Relaxed structures from a DFT study of these cases:
- an O vacancy with 2 N in place of 2 O beside it near the interface of orthorhombic Hf0.5Zr0.5O2(100) on amorphous SiO2
- an O vacancy near the interface of orthorhombic Hf0.5Zr0.5O2(100) on amorphous SiO2

They can include metastable forms and reference structures, such as a clean host or a free molecule. Learned potentials proposed many of the starting structures, and made any amorphous part.

A periodic cell (Hf25N2O171Si37Zr25, charge +4), relaxed in r2SCAN:
260
Lattice="11.3069 0 0 0.0483 11.343 0 0 0 25.8547" pbc="T T T"
O 9.644 7.969 0.002
O 11.155 10.254 0.021
O 6.7 1.042 0.131
O 2.833 5.976 0.155
O 4.915 7.622 0.217
O 9.271 1.844 0.264
O 0.281 6.73 0.324
O 7.227 8.801 0.255
O 4.831 4.057 0.401
O 2.415 10.88 0.361
Hf 1.055 4.91 0.835
Zr 2.421 1.802 0.9
Zr 9.087 4.082 0.9
Hf 3.525 9.246 0.992
Zr 4.62 5.8 1.24
Zr 11.266 8.579 1.152
Zr 6.803 10.668 1.225
Hf 5.906 2.736 1.331
Hf 10.448 0.576 1.394
Hf 8.205 7.373 1.388
O 8.773 10.693 1.739
O 4.241 1.554 1.775
O 10.896 3.669 1.803
O 6.559 6.165 1.861
O 1.833 8.423 1.879
O 0.918 1.067 2.449
O 7.68 3.302 2.416
O 2.026 3.396 2.413
O 5.33 10.078 2.422
O 9.897 7.905 2.549
O 8.879 5.584 2.583
O 6.49 1.003 2.723
O 3.244 5.579 2.675
O 4.145 7.924 2.668
O 11.031 10.204 2.679
O 5.286 3.969 3.018
O 0.703 6.112 2.962
O 7.47 8.616 3.001
O 9.777 1.59 3.095
O 3.002 10.714 3.057
Zr 4.594 0.49 3.584
Zr 0.263 2.827 3.554
Zr 7.037 5.09 3.608
Zr 2.394 7.303 3.571
Zr 9.244 9.68 3.675
Hf 5.623 8.576 3.949
Hf 7.946 1.794 3.969
Hf 3.418 4.051 3.976
Hf 10.293 6.285 3.973
Hf 1.245 10.863 3.955
O 3.475 1.955 4.477
O 10.325 4.218 4.507
O 5.819 6.514 4.51
O 1.256 8.775 4.538
O 8.073 11.083 4.537
O 0.506 1.262 5.034
O 9.566 8.073 5.048
O 7.296 3.53 5.06
O 2.749 5.795 5.125
O 5.047 10.325 5.069
O 1.656 3.544 5.21
O 8.438 5.813 5.222
O 6.143 1.285 5.312
O 3.938 8.067 5.325
O 10.686 10.362 5.265
O 9.161 1.992 5.748
O 4.678 4.233 5.717
O 0.158 6.503 5.747
O 6.948 8.811 5.709
O 2.458 11.046 5.757
Zr 2.294 1.78 6.238
Zr 9.13 4.056 6.221
Zr 4.571 6.311 6.244
Zr 0.06 8.615 6.229
Zr 6.837 10.886 6.242
Hf 8.115 7.416 6.54
Hf 10.363 0.608 6.569
Hf 5.88 2.867 6.605
Hf 1.368 5.115 6.602
Hf 3.646 9.669 6.625
O 4.13 1.773 7.241
O 10.941 3.99 7.186
O 6.406 6.266 7.207
O 1.909 8.573 7.235
O 8.661 10.824 7.187
O 0.81 1.092 7.61
O 9.853 7.948 7.63
O 7.635 3.446 7.734
O 3.135 5.631 7.701
O 5.414 10.23 7.747
O 8.817 5.66 7.819
O 11.023 10.165 7.836
O 1.971 3.351 7.883
O 6.538 1.167 7.954
O 4.304 7.934 7.983
O 9.751 1.764 8.399
O 5.281 4.001 8.401
O 0.784 6.277 8.386
O 7.489 8.533 8.385
O 3.068 10.795 8.416
Zr 7.004 5.196 8.845
Zr 9.159 9.746 8.835
Zr 4.747 0.666 8.926
Zr 0.154 2.849 8.885
Zr 2.483 7.43 8.878
Hf 10.223 6.406 9.095
Hf 1.199 10.81 9.113
Hf 3.446 3.974 9.203
Hf 7.908 1.971 9.323
Hf 5.682 8.752 9.323
O 10.486 4.443 9.895
O 1.259 8.742 9.895
O 8.259 0.009 10.002
O 3.489 1.918 9.97
O 0.589 1.183 10.127
O 6.015 6.686 10.085
O 2.804 5.771 10.248
O 9.633 8.099 10.194
O 8.47 5.957 10.334
O 10.642 10.361 10.332
O 5.017 10.49 10.412
O 1.615 3.494 10.543
O 7.313 3.754 10.473
O 6.189 1.508 10.601
O 3.932 8.161 10.671
O 4.613 4.206 10.949
O 7.084 9.149 10.926
O 9.263 2.278 11.053
O 2.159 10.844 11.081
O 0.164 6.648 11.241
Zr 4.531 6.212 11.423
Zr 11.18 8.692 11.397
Zr 2.162 1.542 11.481
Zr 9.105 4.293 11.459
Hf 10.017 0.487 11.608
Hf 7.941 7.484 11.628
Hf 1.316 5.13 11.67
Zr 6.845 11.132 11.674
Hf 3.69 9.845 11.981
Hf 5.959 3.196 12.243
O 0.227 1.544 12.609
O 10.937 4.181 12.631
O 9.339 8.43 12.708
O 8.525 11.28 12.66
O 2.763 5.998 12.828
O 6.263 7.503 12.846
O 3.463 0.629 12.866
O 5.593 5.2 12.924
O 8.714 5.89 12.86
O 10.917 10.281 12.908
O 6.11 1.319 13.124
O 1.866 3.321 13.211
O 5.312 10.371 13.167
O 7.818 3.69 13.314
Si 0.257 2.918 13.434
N 3.19 8.281 13.438
O 4.362 3.044 13.499
Si 4.837 0.536 13.788
N 2.425 9.203 13.784
Si 9.992 9.332 13.896
Si 5.922 6.405 13.998
Si 8.275 5.031 14.199
Si 3.095 3.437 14.384
O 11.232 8.39 14.44
Si 3.085 6.408 14.462
O 4.628 6.787 14.837
O 11.064 2.779 14.895
O 7.085 5.861 14.937
O 2.97 4.877 15.033
O 8.973 9.598 15.094
Si 1.347 8.579 15.169
O 9.384 5.008 15.349
O 4.661 0.672 15.386
O 1.966 7.126 15.378
O 2.717 2.313 15.476
O 0.28 0.378 15.939
Si 11.001 1.857 16.225
Si 3.983 1.813 16.382
O 4.93 3.142 16.482
O 9.573 7.44 16.498
O 1.385 9.47 16.478
O 9.443 1.667 16.561
Si 9.048 8.976 16.633
Si 9.564 5.839 16.776
Si 0.351 10.575 17.099
O 7.395 3.086 17.231
O 10.219 9.858 17.328
O 0.477 2.686 17.354
O 10.908 5.193 17.385
O 7.604 9.105 17.352
Si 5.932 3.568 17.704
Si 8.607 2.22 17.835
O 3.571 1.353 17.868
O 8.436 5.545 17.852
O 5.953 5.139 18.108
Si 11.057 3.822 18.263
O 0.835 11.276 18.453
O 8.023 0.962 18.642
O 9.627 3.158 18.691
Si 7.245 5.783 18.901
Si 6.972 8.88 18.871
O 5.493 2.686 18.976
O 7.271 7.347 19.237
O 5.372 9.008 19.172
Si 4.191 1.801 19.335
O 0.663 4.151 19.519
O 1.225 6.804 19.702
O 7.742 9.941 19.809
Si 8.404 0.042 19.918
Si 0.271 10.874 19.936
O 0.481 9.288 19.975
O 10.033 11.221 19.999
O 4.665 0.483 20.108
O 7.446 5.008 20.301
O 3.251 2.629 20.374
Si 1.147 5.361 20.444
O 3.007 8.692 20.399
Si 1.479 8.173 20.543
Si 4.612 8.748 20.607
O 2.63 5.084 20.984
O 0.968 0.333 21.102
O 5.08 4.302 21.144
O 7.963 0.817 21.236
O 5.122 7.392 21.335
Si 3.572 3.866 21.411
Si 6.589 4.574 21.608
Si 4.666 0.12 21.695
O 0.147 5.475 21.713
O 5.026 9.889 21.687
O 1.004 7.929 22.08
O 7.236 3.22 22.185
O 3.242 0.381 22.357
Si 7.22 1.628 22.378
Si 1.668 0.59 22.519
O 5.724 1.031 22.51
O 6.501 5.725 22.756
Si 0.402 6.616 22.829
Si 5.448 6.954 22.859
O 3.404 3.604 23.011
O 1.378 2.075 23.109
O 8.063 1.374 23.749
O 4.085 6.606 23.664
O 10.351 6.781 23.681
O 6.155 8.151 23.731
O 1.204 10.874 23.653
O 1.564 6.198 23.867
Si 2.5 2.788 24.07
Si 2.807 6.898 24.636
O 3.29 1.681 24.942
Si 7.9 1.873 25.24
Si 10.141 6.422 25.249
O 2.634 8.43 25.151
Si 5.861 8.632 25.22
Si 1.114 11.071 25.23
O 1.852 3.538 25.424
O 10.638 4.755 25.466
O 7.408 3.375 25.628
O 5.187 10.061 25.616
O 0.575 1.197 25.772
O 8.604 5.874 25.82

A periodic cell (Hf25N2O171Si37Zr25, charge +3, net moment 1 μB), relaxed in r2SCAN:
260
Lattice="11.3069 0 0 0.0483 11.343 0 0 0 25.8547" pbc="T T T"
O 6.699 1.033 0.131
O 2.834 5.961 0.164
O 4.913 7.61 0.218
O 7.226 8.792 0.247
O 9.269 1.842 0.262
O 0.279 6.722 0.325
O 2.411 10.868 0.338
O 4.83 4.051 0.395
Hf 1.052 4.899 0.837
Zr 2.414 1.792 0.892
Zr 9.082 4.079 0.905
Hf 3.524 9.245 1
Zr 11.267 8.576 1.145
Zr 6.805 10.657 1.227
Hf 5.9 2.73 1.334
Zr 4.623 5.789 1.252
Hf 10.449 0.569 1.385
Hf 8.206 7.368 1.387
O 8.775 10.688 1.726
O 4.237 1.545 1.759
O 10.891 3.661 1.798
O 6.563 6.16 1.857
O 1.831 8.414 1.871
O 0.918 1.062 2.431
O 7.678 3.294 2.414
O 2.021 3.391 2.398
O 5.322 10.068 2.409
O 9.899 7.9 2.543
O 8.878 5.58 2.579
O 6.484 0.994 2.723
O 3.241 5.573 2.678
O 4.141 7.917 2.663
O 11.029 10.2 2.67
O 5.283 3.971 3.005
O 0.702 6.101 2.955
O 7.469 8.624 2.987
O 2.997 10.707 3.033
O 9.777 1.582 3.084
Zr 4.589 0.481 3.583
Zr 0.259 2.82 3.556
Zr 7.04 5.086 3.615
Zr 2.393 7.299 3.576
Zr 9.248 9.672 3.679
Hf 5.623 8.572 3.948
Hf 7.947 1.787 3.972
Hf 3.416 4.046 3.981
Hf 10.295 6.279 3.975
Hf 1.244 10.858 3.952
O 3.475 1.952 4.462
O 10.323 4.212 4.5
O 5.819 6.512 4.497
O 1.251 8.772 4.528
O 8.082 11.077 4.534
O 0.503 1.255 5.02
O 9.564 8.07 5.041
O 7.295 3.525 5.053
O 2.746 5.79 5.121
O 5.048 10.319 5.055
O 1.657 3.538 5.205
O 8.441 5.808 5.218
O 6.152 1.275 5.311
O 3.93 8.063 5.307
O 10.691 10.356 5.272
O 9.161 1.986 5.741
O 4.681 4.23 5.702
O 0.163 6.503 5.736
O 6.948 8.805 5.698
O 2.463 11.046 5.732
Zr 2.287 1.774 6.241
Zr 9.127 4.055 6.231
Zr 4.567 6.312 6.245
Zr 0.057 8.612 6.239
Zr 6.848 10.878 6.254
Hf 8.118 7.415 6.549
Hf 10.346 0.598 6.585
Hf 5.875 2.859 6.607
Hf 1.367 5.113 6.608
Hf 3.643 9.668 6.617
O 4.125 1.767 7.224
O 10.942 3.99 7.174
O 6.406 6.26 7.19
O 1.903 8.582 7.226
O 8.659 10.809 7.202
O 0.803 1.087 7.597
O 9.862 7.941 7.621
O 7.631 3.44 7.724
O 3.136 5.627 7.688
O 5.41 10.225 7.726
O 8.819 5.66 7.816
O 1.968 3.349 7.881
O 4.301 7.928 7.943
O 11.006 10.164 7.866
O 6.533 1.158 7.953
O 9.746 1.777 8.383
O 5.276 3.995 8.384
O 0.787 6.285 8.374
O 7.499 8.52 8.371
O 3.057 10.799 8.387
Zr 7 5.195 8.842
Zr 4.737 0.661 8.932
Zr 0.152 2.85 8.89
Zr 2.486 7.434 8.878
Zr 9.174 9.72 8.891
Hf 10.233 6.424 9.112
Hf 1.196 10.808 9.13
Hf 3.445 3.977 9.209
Hf 7.908 1.964 9.328
Hf 5.673 8.755 9.303
O 10.504 4.451 9.897
O 1.27 8.74 9.911
O 8.296 0.013 10.016
O 3.499 1.928 9.976
O 0.573 1.193 10.117
O 6.021 6.693 10.069
O 2.795 5.771 10.225
O 9.674 8.09 10.198
O 8.467 5.942 10.308
O 10.676 10.335 10.412
O 4.999 10.483 10.385
O 1.622 3.486 10.538
O 7.307 3.746 10.458
O 6.187 1.493 10.58
O 3.931 8.16 10.595
O 4.634 4.236 10.928
O 7.077 9.168 10.868
O 9.263 2.284 11.044
O 2.177 10.884 11.025
O 0.159 6.652 11.258
Zr 9.097 4.295 11.447
Zr 4.508 6.24 11.429
Zr 2.147 1.534 11.487
Zr 11.299 8.697 11.523
Hf 9.982 0.474 11.636
Hf 7.918 7.489 11.566
Hf 1.3 5.116 11.668
Zr 6.797 11.129 11.668
Hf 3.624 9.771 11.991
Hf 5.929 3.223 12.248
O 0.21 1.554 12.606
O 10.902 4.181 12.626
O 9.22 8.545 12.618
O 8.457 11.328 12.675
O 2.786 5.891 12.779
O 8.723 5.926 12.831
O 6.232 7.51 12.793
O 3.372 0.57 12.917
O 5.58 5.213 12.936
O 10.84 10.34 13.009
O 6.029 1.327 13.1
O 5.277 10.363 13.144
O 1.817 3.35 13.228
O 7.802 3.728 13.303
N 3.198 8.175 13.316
N 2.036 8.919 13.281
Si 0.222 2.924 13.439
O 4.295 3.058 13.441
Si 4.781 0.512 13.777
Si 9.844 9.353 13.871
Si 5.906 6.445 13.987
Si 8.272 5.079 14.172
Si 3.07 3.5 14.37
Si 3.086 6.484 14.384
O 10.987 8.275 14.357
Si 1.208 8.527 14.823
O 10.998 2.799 14.894
O 7.1 5.933 14.908
O 4.63 6.81 14.851
O 3.003 4.938 15.014
O 8.84 9.594 15.089
O 1.839 7.103 15.206
O 9.367 5.022 15.337
O 4.633 0.689 15.377
O 2.703 2.372 15.469
O 0.271 0.425 15.901
O 1.345 9.491 16.101
Si 10.963 1.871 16.221
Si 3.963 1.843 16.357
O 4.927 3.159 16.47
O 9.524 7.438 16.516
O 9.413 1.657 16.585
Si 9.03 8.981 16.616
Si 9.541 5.841 16.767
Si 0.403 10.522 16.94
O 7.379 3.101 17.237
O 10.261 9.839 17.23
O 0.443 2.682 17.362
O 10.882 5.192 17.388
O 7.617 9.142 17.392
Si 5.913 3.585 17.698
O 3.55 1.379 17.845
O 8.417 5.534 17.848
Si 8.579 2.229 17.85
O 5.933 5.154 18.116
Si 11.03 3.825 18.266
O 0.966 11.09 18.342
O 7.969 0.992 18.677
O 9.603 3.164 18.706
Si 7.237 5.79 18.899
Si 7.001 8.894 18.903
O 5.471 2.7 18.969
O 5.399 9.017 19.197
Si 4.176 1.8 19.311
O 7.29 7.352 19.252
O 0.648 4.143 19.518
O 1.221 6.79 19.703
O 7.789 9.949 19.844
Si 0.326 10.838 19.831
O 10.101 11.275 19.811
Si 8.462 0.053 19.901
O 0.439 9.252 20.012
O 4.647 0.47 20.069
O 7.435 5.008 20.296
O 3.24 2.615 20.367
Si 1.149 5.346 20.441
O 3.001 8.686 20.381
Si 1.475 8.156 20.546
Si 4.606 8.74 20.607
O 1.01 0.3 21.021
O 2.639 5.072 20.964
O 5.083 4.265 21.16
O 8.112 0.8 21.269
O 5.108 7.383 21.34
Si 3.567 3.847 21.406
Si 6.594 4.555 21.603
Si 4.671 0.12 21.658
O 0.161 5.454 21.721
O 5.007 9.885 21.686
O 1.035 7.9 22.091
O 7.273 3.205 22.155
O 3.257 0.407 22.336
O 5.777 1.012 22.428
Si 7.276 1.611 22.353
Si 1.671 0.579 22.464
O 6.499 5.708 22.75
Si 0.416 6.594 22.838
Si 5.443 6.936 22.861
O 3.379 3.593 23.004
O 1.36 2.061 23.063
O 1.208 10.874 23.615
O 4.086 6.581 23.669
O 10.359 6.771 23.679
O 6.15 8.134 23.73
O 8.064 1.368 23.756
O 1.569 6.171 23.881
Si 2.468 2.769 24.052
Si 2.811 6.881 24.646
O 3.261 1.662 24.919
O 2.637 8.415 25.147
Si 7.896 1.869 25.245
Si 10.141 6.414 25.249
Si 5.857 8.619 25.22
Si 1.115 11.063 25.199
O 1.833 3.526 25.408
O 10.634 4.748 25.464
O 7.403 3.37 25.627
O 5.184 10.05 25.609
O 0.569 1.185 25.749
O 8.601 5.869 25.815
O 9.643 7.963 25.85
O 11.159 10.241 25.85

A periodic cell (Hf25N2O171Si37Zr25, charge +2), relaxed in r2SCAN:
260
Lattice="11.3069 0 0 0.0483 11.343 0 0 0 25.8547" pbc="T T T"
O 11.149 10.257 0.005
O 6.689 1.048 0.139
O 2.832 5.989 0.145
O 4.901 7.64 0.224
O 9.265 1.846 0.254
O 0.288 6.745 0.309
O 7.22 8.815 0.256
O 4.837 4.081 0.384
O 2.404 10.897 0.36
Zr 2.398 1.811 0.921
Zr 9.078 4.087 0.903
Hf 1.053 4.934 0.883
Hf 3.515 9.278 1.039
Zr 11.26 8.587 1.151
Zr 6.797 10.677 1.246
Hf 5.885 2.747 1.329
Zr 4.61 5.813 1.254
Hf 10.436 0.583 1.399
Hf 8.198 7.375 1.382
O 8.765 10.704 1.727
O 4.226 1.565 1.769
O 10.883 3.66 1.796
O 6.557 6.172 1.842
O 1.822 8.418 1.87
O 0.906 1.067 2.438
O 7.662 3.298 2.404
O 2.002 3.391 2.42
O 5.309 10.065 2.412
O 9.888 7.903 2.541
O 3.199 5.569 2.648
O 8.864 5.585 2.572
O 6.464 1.002 2.726
O 4.126 7.912 2.67
O 11.014 10.209 2.663
O 0.678 6.097 2.933
O 5.267 3.993 2.995
O 7.462 8.625 2.984
O 2.988 10.703 3.011
O 9.759 1.591 3.088
Zr 4.578 0.483 3.595
Zr 0.235 2.83 3.576
Zr 7.029 5.092 3.614
Zr 2.379 7.299 3.587
Zr 9.237 9.675 3.686
Hf 1.233 10.861 3.949
Hf 7.927 1.792 3.982
Hf 3.403 4.055 3.98
Hf 10.275 6.281 3.981
Hf 5.619 8.567 3.953
O 3.468 1.961 4.45
O 10.3 4.219 4.497
O 5.801 6.504 4.472
O 1.224 8.774 4.497
O 8.064 11.079 4.518
O 0.486 1.258 5.012
O 7.276 3.536 5.045
O 9.545 8.074 5.049
O 5.036 10.316 5.043
O 2.731 5.788 5.102
O 1.647 3.535 5.21
O 8.435 5.817 5.228
O 6.149 1.276 5.315
O 3.937 8.052 5.304
O 10.683 10.361 5.251
O 9.139 1.997 5.744
O 4.667 4.232 5.702
O 0.152 6.506 5.71
O 6.933 8.794 5.699
O 2.453 11.053 5.705
Zr 2.292 1.774 6.243
Zr 0.039 8.615 6.236
Zr 9.087 4.068 6.259
Zr 4.566 6.304 6.254
Zr 6.831 10.87 6.268
Hf 10.331 0.604 6.566
Hf 5.864 2.86 6.621
Hf 1.342 5.116 6.604
Hf 8.102 7.415 6.58
Hf 3.635 9.661 6.612
O 10.922 3.969 7.149
O 6.406 6.241 7.147
O 1.897 8.539 7.129
O 4.122 1.759 7.197
O 8.651 10.806 7.164
O 0.784 1.121 7.577
O 9.856 7.951 7.648
O 7.62 3.424 7.721
O 3.118 5.634 7.661
O 5.394 10.216 7.703
O 11.003 10.193 7.825
O 1.974 3.37 7.896
O 8.778 5.678 7.868
O 6.504 1.159 7.958
O 4.232 7.986 7.972
O 0.727 6.27 8.342
O 3.033 10.846 8.33
O 9.739 1.732 8.407
O 5.265 3.978 8.397
O 7.476 8.532 8.395
Zr 2.423 7.425 8.839
Zr 4.724 0.619 8.922
Zr 0.14 2.885 8.888
Zr 6.959 5.21 8.896
Zr 9.186 9.74 8.898
Hf 1.171 10.885 9.084
Hf 3.447 4.019 9.226
Hf 10.175 6.474 9.187
Hf 7.918 1.893 9.325
Hf 5.685 8.682 9.341
O 1.264 8.822 9.703
O 5.698 6.593 9.784
O 10.413 4.417 9.871
O 8.146 11.22 9.925
O 3.557 1.988 9.955
O 0.599 1.268 10.109
O 2.781 5.793 10.201
O 9.561 8.17 10.259
O 5.014 10.447 10.349
O 7.329 3.693 10.419
O 8.411 5.971 10.439
O 10.686 10.447 10.401
O 1.628 3.542 10.532
O 6.187 1.457 10.634
O 3.946 8.158 10.785
O 2.248 10.985 10.935
O 4.655 4.264 11.032
O 0.075 6.62 11.035
O 9.236 2.218 11.099
O 6.939 8.915 11.078
Zr 2.19 1.602 11.443
Zr 9.096 4.269 11.479
Zr 4.496 6.27 11.474
Zr 0.138 8.728 11.472
Hf 1.284 5.216 11.614
Zr 6.74 10.964 11.703
Hf 10.066 0.47 11.757
Hf 8.18 7.521 11.903
Hf 3.432 9.748 12.013
Hf 6.01 3.017 12.087
O 6.356 6.189 12.302
O 0.339 1.619 12.62
O 10.99 4.193 12.607
N 1.736 8.722 12.599
O 8.44 11.228 12.578
O 2.648 6.137 12.765
O 9.811 8.275 12.856
O 3.338 0.686 12.96
O 8.854 5.748 13.012
O 5.98 1.221 13.108
O 10.886 10.458 13.117
O 1.976 3.48 13.224
O 7.692 3.623 13.236
O 5.148 10.283 13.19
Si 0.39 2.996 13.441
O 4.578 3.376 13.459
O 7.253 8.034 13.694
N 2.575 8.623 13.738
Si 4.728 0.434 13.805
Si 6.252 6.825 13.85
O 4.667 7.092 13.906
Si 10.237 9.306 14.06
Si 8.109 4.912 14.22
Si 3.273 3.688 14.325
Si 3.099 6.698 14.318
O 6.756 5.623 14.8
O 11.16 2.819 14.894
O 3.268 5.153 14.922
O 0.126 8.551 14.856
O 9.093 9.595 15.152
Si 1.679 8.639 15.27
O 4.612 0.708 15.401
O 2.866 2.579 15.431
O 9.09 4.855 15.488
O 2.342 7.219 15.688
O 0.337 0.372 15.929
Si 11.082 1.856 16.196
Si 4.04 1.933 16.353
O 9.515 1.703 16.531
O 5.079 3.179 16.512
O 9.517 7.34 16.479
O 1.756 9.655 16.525
Si 9.186 8.931 16.649
Si 9.518 5.756 16.802
Si 0.522 10.563 17.084
O 0.575 2.653 17.342
O 7.494 3.104 17.332
O 10.923 5.103 17.266
O 10.455 9.709 17.329
O 7.778 9.131 17.45
O 3.567 1.498 17.838
Si 8.71 2.199 17.845
Si 6.028 3.588 17.768
O 8.583 5.526 18.07
Si 11.139 3.796 18.221
O 6.062 5.157 18.196
O 0.865 11.337 18.456
O 8.127 0.913 18.611
O 9.751 3.092 18.723
Si 7.069 8.896 18.921
O 5.535 2.704 19.024
Si 7.332 5.799 19.026
O 5.45 8.996 19.162
Si 4.189 1.857 19.321
O 7.359 7.37 19.328
O 0.74 4.197 19.462
O 1.26 6.832 19.683
Si 8.458 0.061 19.944
O 7.746 9.982 19.908
Si 0.324 10.907 19.929
O 0.573 9.329 19.968
O 4.594 0.493 20.061
O 10.074 11.183 20.054
O 3.276 2.677 20.393
O 7.492 5.043 20.437
Si 1.185 5.391 20.422
O 3.07 8.671 20.396
Si 1.53 8.188 20.536
Si 4.673 8.749 20.589
O 2.661 5.126 20.994
O 1.005 0.381 21.098
O 8.025 0.94 21.203
O 5.105 4.33 21.201
O 5.185 7.407 21.344
Si 3.59 3.904 21.443
Si 4.662 0.137 21.648
O 5.059 9.915 21.649
Si 6.599 4.603 21.711
O 0.168 5.492 21.682
O 1.018 7.939 22.062
O 7.239 3.253 22.299
O 3.263 0.386 22.367
O 5.741 1.052 22.428
Si 7.238 1.651 22.383
Si 1.689 0.617 22.527
Si 0.414 6.624 22.816
O 6.492 5.754 22.851
Si 5.448 6.995 22.888
O 3.401 3.642 23.038
O 1.397 2.103 23.112
O 1.208 10.898 23.646
O 4.067 6.659 23.654
O 10.359 6.774 23.667
O 6.141 8.205 23.742
O 8.044 1.329 23.76
O 1.572 6.217 23.853
Si 2.502 2.815 24.1
Si 2.795 6.931 24.647
O 3.289 1.698 24.953
Si 7.889 1.869 25.245
Si 10.146 6.424 25.245
O 2.62 8.459 25.159
Si 5.843 8.659 25.242
Si 1.107 11.082 25.229
O 1.847 3.554 25.451
O 10.644 4.767 25.478
O 7.405 3.376 25.609
O 5.173 10.087 25.631
O 0.561 1.207 25.761
O 8.604 5.877 25.806
O 9.641 7.971 25.843
